Computed values

amorphous SiO$_2$ at 4.1 OH per nm² with surface O-MoO$_2$Br* formed via O-H* + MoO$_2$Br$_2$ → O-MoO$_2$Br* + HBr, H2 adsorbed, 1.45 nm² cell, gas at 10 Pa by transition-state theory on optB88-vdW//r²SCAN+rVV10 (remark: not checked against measurements; one patch of a glass that a learned potential made; the slab has a lower form) → log10 of the equilibrium fractional coverage by the intact molecule, ignoring reactions (250 °C) -7.1